Formula; Symmetry; Case; Theory; Remark; Result
CsRb2Ag3BiSb; #160; -; SCAN+rVV10; -; ΔEf -0.36 eV per atom
GeSi3C3Sn; P3m1; neutral H interstitial, 48-atom cell, from the pure elements; GGA-PBEsol; doubtful: the cells may differ in a second way, such as a distortion that only some of them made, so their differences needn't come from the stated change; formation enthalpy -1.64 eV
Na2ScCrSe4; P2/m; Cl substituting for Se (next to 1 Cr, 3 Na and 2 Sc), 1 in 16; GGA-PBEsol; -; "net spin magnetic moment per cell 13 μB; largest single-site spin moment (m_max) 3.352 μB"
Sc8Bi3AsTe4; #166; sulfur replacing tellurium (STe) (site 1 of 2), 1 in 8; r2SCAN meta-GGA; -; average DOS within approximately ±0.4 eV of the Fermi level 0.535 states/eV per atom
Lu8CNO6; Fm-3m; -; r2SCAN meta-GGA; -; V/N 13.0 Å^3/atom
intermetallic Sc2Pt3Al; #166; hafnium replacing scandium (HfSc), 25% Hf; r2SCAN+D3(BJ); -; average DOS within approximately ±0.4 eV of the Fermi level 0.516 states/eV per atom
CaH4O2BrCl; #8; -; GGA-PBEsol; -; V/N 17.4 Å^3/atom
Sc4AsTe3; #139; bromine replacing tellurium (BrTe) (site 1 of 2), 1 in 12; PET-MAD-S 1.6 (machine-learned potential); -; substitutional energy 0.22 eV
Sc2NiAl; -; (110) film, about 9 Å thick, with In for the outermost Al; DFT-LDA; -; work function Φ 3.57 eV
6R-TaS2; #160; arsenic replacing tantalum (AsTa) (site 2 of 2), 1 in 8; HSE06+D3(BJ); -; average DOS within approximately ±0.4 eV of the Fermi level 0.244 states/eV per atom
Ag3CuIn; Pnma; -; DFT-LDA; -; average DOS within approximately ±0.4 eV of the Fermi level 0.272 states/eV per atom
YB2C2; #140; strontium replacing yttrium (SrY), 1 in 8; HISS; -; average DOS within approximately ±0.4 eV of the Fermi level 0.133 states/eV per atom
Cu3Au-type PtNi3; -; palladium replacing nickel (PdNi), 1 in 24; r2SCAN meta-GGA; -; "average DOS within approximately ±0.4 eV of the Fermi level 1.132 states/eV per atom; spin polarization near the Fermi level -71.35 %; net spin magnetic moment per cell 22.9 μB; largest single-site spin moment (m_max) 0.921 μB"
Mn3Rh2Se8; C2/m; Ru substituting for Rh, 1 in 4; PBEsol+DMFT; not the ground state; "largest long-lived d-shell local moment in the paramagnetic state 4.398 μB; largest equal-time local magnetic moment of any d shell 4.452 μB"
VPt4S3Se7; #8; bismuth replacing platinum (Bi_Pt) (site 4 of 4), 12.5% Bi; rVV10; doubtful: the cells may differ in a second way, such as a distortion that only some of them made, so their differences needn't come from the stated change; "average DOS within approximately ±0.4 eV of the Fermi level 0.336 states/eV per atom; spin polarization near the Fermi level 30.72 %; net spin magnetic moment per cell 2.638 μB; largest single-site spin moment (m_max) 1.371 μB"
YSc2Te4 (yttrium scandium telluride); #12; (001)-oriented surface, 6.4 Å film; HSE03; doubtful: it includes the strain energy of another functional's geometry; surface energy 0.89 J/m²
Ca2LaAg2Ge2; -; (11-20) film, about 11 Å thick (on the ordered crystal's own axes), with Au for the outermost Ag; GGA-PBEsol; -; work function Φ 3.34 eV
Ag4TeO4S; P213; -; vdW-DF2; doubtful: it includes the strain energy of another functional's geometry; ΔEf -0.69 eV per atom
intermetallic CaPtSn; #157; zinc replacing tin (ZnSn), 1 in 9; HSE06 hybrid DFT; -; average DOS within approximately ±0.4 eV of the Fermi level 0.354 states/eV per atom
Y4Pd2Ag; R-3m; (10-11) surface, 8.4 Å film; HISS; -; work function Φ 2.84 eV
NbTa8; I4/mmm; -; r2SCAN meta-GGA; -; "ρ 15.76 g/cm³; average distance from each atom to its closest neighbor 2.856 Å; lattice parameter a 9.917 Å; c 3.302 Å; mean nearest-neighbour (NN) distance of tantalum for a coordination number of 8 2.862 Å"
intermetallic PtAg8; #139; lithium replacing silver (LiAg) (next to 10 Ag and 2 Pt), 1 in 24; GGA-PBEsol; -; average DOS within approximately ±0.4 eV of the Fermi level 0.242 states/eV per atom
intermetallic Y5Ag; #123; -; MS-PBEl; -; average DOS within approximately ±0.2 eV of the Fermi level 1.544 states/eV per atom
intermetallic Ti3Ni5; #38; -; MACE-MPA-0 (machine-learned potential); -; ΔEf -0.37 eV per atom